crystal & space group & system & functional & mean density of states in a window of roughly ±0.4 eV centred on E_F [states/eV per atom] \\
\hline
Y2Pd6P3 & P31m, #157 & As on the P site (AsP), 1/9 substitution & HSE06 hybrid DFT & 0.362 \\